When SnMg2O4 (Fd-3m) is measured, the density is 4.74 g/cm³. When inverse spinel SnMg$_2$O$_4$ in Imma, orthorhombic is calculated with r²SCAN, the calculated density is 4.76 g/cm^3, the formation energy ΔE$_{cp}$ relative to the most competing phases is 10 meV atom⁻¹ and the cohesive energy E$_c$ is 5.08 eV per atom.
When CuI(110) (F$\bar{4}$3m) on SrS$_2$(112) (I4/mcm) is calculated with r²SCAN+rVV10 with HSE06 band edges, the band offset VBM(CuI) − VBM(SrS$_2$) is 0.0323 eV and the band offset CBM(CuI) − CBM(SrS$_2$) is 0.212 eV.
When a CdCN$_2$(01$\bar{1}$2) (R$\bar{3}$m)/CaO(100) (Fm$\bar{3}$m) stack is calculated with r²SCAN+rVV10, the work of separation (WoS) is 0.851 J/m2, the shortest interatomic distance across the interface is 2.36 Å and the interface dipole Δ is 1.23 eV.